Computed values

With r2SCAN+rVV10, we obtain for an isolated C adatom on the clean, W-terminated WC(0001) surface a nearest-neighbour distance to W at the saddle point for the most facile hop of 1.93 Å, a zTS − z_top(clean) for the lowest-barrier hop of 1.18 Å, a Bader charge at the saddle point of the lowest-barrier hop of -1.32 e and an absolute value of the Hirshfeld-projected spin moment on the adatom, easiest-hop TS of 0.00 Bohr magnetons. Calculations on the reaction Al(MeCp)Cl2* → AlCl2* + (MeCp)* on D023-ZrAl3(110) with non-spin-polarized r2SCAN+rVV10//rev-vdW-DF2 in VASP (remark: the same calculation in rev-vdW-DF2 missed its lab check; these minima needn't be the lowest) yield an intrinsic forward barrier from the minimum immediately before the transition state of 0.117 eV and an intrinsic reverse barrier from the local minimum adjoining the transition state on the product side of 0.085 eV. Calculations on a Zn atom (bonded to 4 O; 2.69 Å from the defect) at an O vacancy (charge +2; the missing O was bonded to 2 In and 2 Zn; nearest metals In at 2.4 Å, In at 2.7 Å, Zn at 2.7 Å, Zn at 2.7 Å and Zn at 2.7 Å) in a-InZnO (In:Zn = 1:1) with HSE06 on r2SCAN geometries (remark: such values missed their lab check; a learned potential made the glass) yield a C_Q(⁶⁷Zn) of 24.9 MHz. Calculations on an O atom (neighbours Zn at 1.94 Å (which has 4 O), Zn at 2.02 Å (4 O), Zn at 2.13 Å (3 O), In at 2.15 Å (5 O); 2.59 Å from the defect) at an O vacancy (charge 0; the missing O was bonded to 1 In and 3 Zn; nearest metals Zn at 1.5 Å, Zn at 1.6 Å, Zn at 1.6 Å, In at 2.4 Å and Zn at 3.6 Å) in amorphous In-Ga-Zn oxide (In:Ga:Zn = 1:1:4) with LAK with a full core hole on r2SCAN geometries (remark: such values missed their lab check; a learned potential made the glass) yield a shift in the O K-edge absorption threshold with respect to the same atom without the defect of -0.32 eV and an O K-edge XAS centroid shift vs. the same atom in the defect-free structure of -0.05 eV. With LC-ωPBE-D3(BJ)/SMD//B3LYP-D4 with no outer waters, we obtain for the reaction [Ge(H2O)4]²⁺ + C2H4NO2⁻ ⇌ [Ge(C2H5NO2)(OH)(H2O)]⁺ + 2 H2O in aqueous solution (ligand, in any protonation state: glycinate) (remark: the same calculation in ωB97M-V/SMD missed its lab check; the method's mean absolute error on like measurements is 10.4 log units) a lg K for complex formation at 25 °C of 28.3. Calculations on the reaction of HF2⁻(aq) with the low-k SiOCH model cluster Si(CH3)(OH)2-CH3 that cleaves the Si–C bond (+3 explicit H2O, [etchant] = 1 mol/L, alternative to the lowest-barrier path, dissociative) with r2SCAN-D4/SMD//B3LYP-D4 (remark: this method missed its lab check; rough, as a constrained structure stands in for a saddle) yield a ΔG‡ at 25 °C (maximum rise in G from the reactants or any prior minimum) of 150.7 kJ mol⁻¹. With r2SCAN on HSE06 geometries, we obtain for B on Si's site next to N on O's site in HfSiO4 (space group I41/amd) (charge -1, spin 1/2, about Cs symmetry, nucleus: O with 1 B at 1.50 Å and 2 Hf at 2.10 to 2.18 Å, 2.56 Å from the atom with the most spin, mean of 2 alike) a ¹⁷O quadrupole coupling constant of -3.77 MHz and a Voronoi atomic spin population ρ of 0.022 electrons. Calculations on the transition state of the gas-phase ligand exchange Ni(CH2CHCH2)Cp + SiCl(CH3)3 → NiCpCl + Si(CH2CHCH2)(CH3)3 (triplet pathway) with ωB97X-D3(BJ) yield a magnitude of the imaginary vibrational frequency of 148 cm⁻¹, a d(Ni–Si) of the additional bond between the reactants of 2.71 Å, a Mayer bond order of the additional Ni–Si bond between the two reactants of 0.22, a sum of Hirshfeld charges on the atoms of the first reactant of 0.07 e and an α minus β electron population on the first reactant's atoms of 1.94. With DD-PBE0 on HSE06 geometries, we obtain for an In–H defect pair (In_Hf–H_i) in monoclinic HfO2 (space group P21/c) (charge state +1, total spin 1/2, approximate point group C1) an integrated spin density summed over all H sites of 0.00 electrons, an integrated spin density summed over all Hf sites of -0.03 electrons, an integrated spin density summed over all In sites of 0.00 electrons and an integrated spin density summed over all O sites of 1.03 electrons. With RPBE ΔSCF on r2SCAN+rVV10 geometries, we obtain for a surface N atom (bonded to 5 Ti, and to Si of the adsorbate; level with the adsorbate-free surface's top heavy atom) beside the adsorbed product of the step SiH3* → SiH2* + H* (earlier: SiH3(NiPr2) dissociates at its bond to NiPr2) on TiN(100) (clean surface) (adsorbed at an areal density of 0.86/nm²) (remark: its lab check passed, but had no case like this; the product may have lower forms) a BE(N 1s) relative to the Fermi edge with single-line experimental calibration of 397.48 eV and a ΔBE(N 1s) vs. the substrate peak of 0.26 eV. With HSE06+D3(BJ)//r2SCAN+rVV10, we obtain for Mg_6 on clean β-Si3N4(0001) (minimum-energy configuration found, non-reacted with the surface) (remark: the same calculation in r2SCAN+rVV10 missed its lab check; the intact adatom is only metastable; the program warned about an electronic state; the surface is metastable, as it has a lower form; the flat form isn't level) an energy released per atom when isolated adatoms aggregate into the cluster (positive if exothermic) of -0.33 eV. With PBEsol ΔSCF on r2SCAN+rVV10 geometries, we obtain for an O atom (in C6H14O3V; bonded to C and V; one of 2 alike) of the adsorbed product of the step Si-H* + VO(OiPr)3 → Si-VO(OiPr)2* + iPrOH on Si(100)-(2×1), with one H on each dimer atom (coverage 0.85 per nm²) (remark: its lab check passed, but had no case like this; the product may have lower forms; less sure, as electrons probably drifted into a level that the hole pulls down) an O 1s core-level binding energy (CLBE, from the surface's pre-adsorption vacuum level, aligned to one measured peak) of 536.30 eV.